IrSi (Pnma), P bound to the Ir vacancy, P with 5 Ir neighbors, one Si vacates its site to form the antisite Si_Ir by RPBE on rescaled r2SCAN geometries (remark: not checked against measurements; the lowest interstitial has a host atom off its site, which may take a high barrier to reach; in the undisturbed crystal it would dissolve less, bind to vacancies more strongly and perhaps move faster) => interstitial P–vacancy binding energy without zero-point correction (positive = attractive) 1.79 eV, energy released when the vacancy captures an interstitial P atom (positive if exothermic, with r²SCAN zero-point correction) 1.79 eV
Be/Zr co-doped zinc-blende GaN (8.33% Be and 8.33% Zr, as fractions of cation sites), no applied stress, one SQS realization with cell contents Ga40Be4Zr4N48 by LDA (remark: not checked against measurements) => ΔE relative to wurtzite 5.3 meV per formula unit
the reaction SiHCl3* → SiHCl2* + Cl* on Si-terminated NbSi2(10-12) precovered with 6.5 Br per nm², 1.53 nm² cell by RPBE//rev-vdW-DF2 (remark: the surface itself rearranges; the layer rearranges into a higher form than its reference, and a lower one may exist; the reactant is unbound in this method, so this means little) => Ea from the adsorbed reactant 3.69 eV
Al_Si defect near the interface of SiO2 with the polar faces of Al0.25Ga0.75N, interface 2 between Al0.25Ga0.75N (N face, (000-1)) and amorphous SiO2, 1.9 Å into the SiO2, mixed site with 1 N and 3 O neighbours by r²SCAN (remark: one site in one model; shallow levels aren't counted; includes a wider rearrangement of the stack) => energetically favoured charge state with EF at the top of the Al0.25Ga0.75N valence band 1 e, thermodynamically stable charge state at EF = E_CBM in Al0.25Ga0.75N -1 e
acetylacetone (enol) adsorbed on chlorinated α-Al2O3(0001), with 5.1 terminal Cl and 5.1 bridging OH per nm², molecularly adsorbed at 0.73 per nm² by RPBE-D3//r2SCAN+rVV10 (remark: not checked against measurements) => adsorption energy, defined as E(adsorbate/surface) − E(surface) − E(free adsorbate) -0.75 eV
wet-etch step in which aqueous HF cleaves the Si-H bond on silicon (modeled as the cluster Si(SiH3)3-H), etchant 1 mol dm⁻³, 1 additional explicit solvent water, direct route with no adduct by PBE0-D3(BJ)/SMD//B3LYP-D4 (remark: this method missed its lab check) => ΔGRC relative to isolated reactants (T = 25 °C) 21.4 kJ mol⁻¹, G(TS) − ΣG(isolated reactants) at 25 °C for Si–F formation and Si–H scission with transfer of 2 H 150.2 kJ mol⁻¹, Gibbs free energy of the product complex relative to the separated reactants at 25 °C -10.1 kJ mol⁻¹
dissociation of adsorbed Si3H8 into adsorbed SiH3SiH2SiH2 and H on Br-covered, Si-terminated tetragonal WSi2(112) (6.4 Br nm⁻²), 1.24 nm² of surface per periodic cell by rev-vdW-DF2 (remark: the layer has a lower arrangement that the search missed; the surface itself rearranges; the layer rearranges into a higher form than its reference, and a lower one may exist; the saddle is mainly another motion than the bond's breaking) => Si-H bond length in the transition state (breaking bond) 1.82 Å, TS imaginary mode frequency with a frozen slab (absolute value) 219 1/cm, Bader charge on the adsorbate in the transition state (net) -0.17 e, zero-point energy contribution to the forward activation barrier -0.03 eV
bixbyite Y2O3(111) with 4.6 O nm⁻² substituted by S, starting from the clean surface, reaction O(surface) + H2S(g) → S(surface) + H2O(g), simulation cell with a 1.94 nm² cross-section parallel to the surface by HSE06//r2SCAN+rVV10 (remark: not checked against measurements; a rebuilt layer, which a real surface needn't reach) => average reaction energy from zero to this coverage -0.04 eV, average reaction energy from 3.1 per nm² to this coverage 0.19 eV
gas-phase reaction MoH2Cp2 + Si(NH2)(OSiH3)3 → MoH2(NH2)Cp + Si(OSiH3)3(cyclo[CHCHCHCHCH]), second reactant: a molecular model of an amino group on oxide; surface modeled: silicon oxynitride by PW6B95-D3(BJ)//ωB97X-D3(BJ) (remark: not checked against measurements; the saddle lies below the separated products; another of the model's groups binds in the highest saddle, which may lie too low; part of the path wasn't followed, so the barrier may be higher) => ΔH‡(298 K) from separated reactants on the singlet surface 216.2 kJ mol⁻¹
the gas-phase dissociation GeMe3(dmp) → GeMe3 + dmp, dmp: 3-dimethylaminopropyl by r2SCAN-D4//ωB97X-D3(BJ) (remark: not checked against measurements) => bond dissociation energy at 0 K 3.03 eV
β-N4Si3, Ir substituting for Si, charge 0, spin 1/2, about Cs symmetry, nucleus: N with 3 Si at 1.72 Å, 4.41 Å from the atom with the most spin by r2SCAN on HSE06 geometries (remark: in a test radical the isotropic part was over 25% off the all-electron value) => isotropic hyperfine parameter A_iso of ¹⁴N 4.41 MHz, dipolar hyperfine coupling T of ¹⁴N (A∥ = A_iso + 2T) 0.95 MHz
H3O⁺-mediated Ge–O bond hydrolysis in Ge(OH)3–OGe(OH)3 (GeO2 cluster model) in aqueous solution, associative pathway, 4 additional explicit waters, etchant concentration 1 mol/L by ωB97M-V/C-PCM//B3LYP-D4 (remark: this method missed its lab check; probably too high, as the hydronium must stay beside the bond) => ΔGRC relative to isolated reactants (T = 25 °C) 24.5 kJ mol⁻¹, Gibbs free energy change at 25 °C from the separated reactants to transition state 1 (Ge-O bond-forming step) 55.2 kJ mol⁻¹, Gibbs energy change from the separated reactants to the first intermediate (adduct) at 25 °C 42.4 kJ mol⁻¹, free energy of intermediate 2 (an adduct) with respect to the isolated reactants at 25 °C 41.1 kJ mol⁻¹, Gibbs free energy change for forming the third intermediate (adduct) from the isolated reactants at 25 °C 52.4 kJ mol⁻¹, fourth transition-state free energy with respect to infinitely separated reactants (germanium–oxygen bond cleavage, 25 °C) 51.8 kJ mol⁻¹
otherwise clean GaAs(001)-β2(2×4), reaction C(CH3)3* → H* + CH2C(CH3)2(g) (β-hydride elimination; the group's β H atom goes to the Ga atom that bore the alkyl) at a threefold atom at the trench's edge and the dimer atom that it bears (Ga-C(CH3)3 and bare As), 2.55 nm² cell by transition-state theory on HSE06-D3(BJ)//r2SCAN+rVV10 (remark: not checked against measurements) => log10 k (k in s⁻¹) at 400 °C 3.4, log10 k (k in s⁻¹) at 550 °C 5.4, log10 k (k in s⁻¹) at 700 °C 6.8
Si2N2O, recoiling O atom, sinoite structure, axes c < b < a, bonded to 2 Si, 200-atom cell at 0 K by r2SCAN molecular dynamics (remark: this method missed its lab check in oxides) => ⟨Ed⟩ for any residual damage over 6 randomly chosen directions 14.7 eV, lowest threshold displacement energy for any lasting damage, of 12 directions tried 10.4 eV, average threshold displacement energy for a Frenkel pair (not necessarily of the PKA), 6 randomly chosen directions 14.7 eV, minimum threshold displacement energy, TDE, to create a Frenkel pair (struck atom or another) over 12 recoil directions 10.4 eV
antiferrodistortive O3SrTi, Au substituting for Ti, charge 0, spin 1/2, about C1 symmetry, nucleus: Ti with 6 O at 1.83 to 2.02 Å, 3.95 Å from the atom with the most spin by HSE06 (remark: not checked against measurements; this charge is never the stable one; some of the distortion may be the host's own) => CQ(⁴⁷Ti) -19.2 MHz, η_EFG 0.30
rhodium aluminide (No. 221), randomly distributed substitutional Cl on Rh sites, 11.8 per 100 lattice sites, or 24% of the Rh sites, atoms at rest, averaged over directions by LDA + Kubo-Greenwood on PBEsol geometries (remark: the lattice partly rebuilt itself on relaxing; a cell changed shape, which a film might not allow; not fully relaxed) => ρ_res 266 micro-ohm cm, specific residual resistivity of the defects ρ0/c 23 μΩ cm per % of sites
amorphous In-Ga-Zn oxide (In:Ga:Zn = 2:3:1), O atom (neighbours Ga at 1.90 Å (which has 5 O), Ga at 1.99 Å (5 O), In at 2.22 Å (6 O), In at 2.37 Å (6 O)), defect-free, quenched sample 2, 1 eV broadening, energy scale calibrated to ZnO's measured peak by r2SCAN with half a core hole (remark: not checked against measurements; a learned potential made the glass) => absolute height of the 1st of 3 peaks in the oxygen K-edge absorption spectrum 1.75 Mb, σ_peak (O K-edge, 2nd of 3 peaks) 0.83 Mb, O K-edge XAS peak height (absolute cross section, 3rd of 3 peaks) 0.87 Mb
pristine (-111) facet of m-HfO2, recoil ejection of O from the surface, recoil of the topmost O atom (2 O-Hf bonds to the surface) at 50° to the outward normal, random open azimuth, 1.31 nm² supercell at 0 K by r2SCAN molecular dynamics (remark: not checked against measurements; a weaker kick sends it skimming sideways, and might free it in the end; from the kinematics of one elastic head-on hit from behind, so not a sputtering threshold) => minimum He ion energy needed to transfer the threshold recoil energy 25.1 eV, minimum Ne ion energy needed to transfer the threshold recoil energy 16.3 eV, minimum Ar ion energy needed to transfer the threshold recoil energy 19.7 eV, minimum Kr ion energy needed to transfer the threshold recoil energy 29.9 eV, minimum Xe ion energy needed to transfer the threshold recoil energy 41.5 eV, electron energy at which the maximum energy transfer T_max equals the threshold recoil energy 106 keV
Al-site-doped AlP (F-43m) with 3.8×10²⁰ Si atoms per cm³ (1.56% of that sublattice), periodic dopants in charge state q = 0, undoped lattice parameters from r2SCAN by r²SCAN (remark: not checked against measurements) => shift of the Fermi level relative to the conduction band edge due to spin-orbit coupling (rigid-band undoped host, same electron count) 0.000 eV
amorphous InGaO_x (In/Ga = 1/5), O atom (bonded to 3 Ga; 3.85 Å from the defect) at interstitial H (charge -1; as a hydroxyl; nearest metals Ga at 2.3 Å, Ga at 2.5 Å, Ga at 2.6 Å, Ga at 2.7 Å and Ga at 2.7 Å) by LAK on r2SCAN geometries (remark: such values missed their lab check; a learned potential made the glass; metals trap two of the electrons, and in HSE06 such forms are almost never as stable as charge +1; includes a lasting rearrangement of the glass) => C_Q(¹⁷O) 4.16 MHz
In2O3 in the amorphous state, In atom (bonded to 5 O; 2.80 Å from the defect) at interstitial H (charge -1; as a hydroxyl; nearest metals In at 2.3 Å, In at 2.7 Å, In at 2.7 Å, In at 2.8 Å and In at 3.1 Å) by r²SCAN (remark: not checked against measurements; a learned potential made the glass; it may ionize in a larger cell; metals trap two of the electrons, and in HSE06 such forms are almost never as stable as charge +1; includes a lasting rearrangement of the glass; without the cell's charged background, about 0.2 eV higher per unit of positive charge; with the core hole its sign may differ) => In 1s binding energy shift in the initial-state approximation, relative to the In mean in the pristine film -0.04 eV, initial-state In 1s core-level binding energy shift relative to the same atom in the defect-free structure -0.36 eV
Ge(C6H5O3)(OH)5²⁻ (aq), octahedral, singlet, ligand bound by 1 phenolic O; ligand, in any protonation state: maltolate by ωB97M-V/SMD//B3LYP-D4 with no outer waters => Wiberg bond index between Ge and the ligand's phenolic O 0.41, lowest Ge–OH WBI 0.54, highest Wiberg bond index (WBI) between Ge and a hydroxide ligand 0.60
Mg_5/h-BN monolayer, most stable configuration found, no reaction with the surface by rev-vdW-DF2 (remark: the same calculation in r2SCAN+rVV10 missed its lab check; a larger cell may hold a lower, longer shape) => −E_form per atom of the adsorbed cluster, relative to isolated adatoms (positive = stable) 0.23 eV, single-atom removal energy, referenced to an isolated adatom on the surface 0.25 eV, energy per atom relative to the bulk metal 1.00 eV, mean adsorption energy per atom relative to free atoms (positive = exothermic) 0.37 eV, binding energy relative to separate adsorbed clusters of 3 and 2 atoms (positive if bound) 0.74 eV
reaction WH2Cp2* + H* → WH2(Cp)* + CpH* on W(110) by harmonic transition-state theory on RPBE//rev-vdW-DF2 (remark: the saddle is only one stage's, and another may be higher; the barrier may be far too high, as the path may not begin at the reactant's lowest pose; DFT didn't follow the whole path) => log10 of the reverse rate constant in s⁻¹ at 300 °C, per site at unit coverages 1.3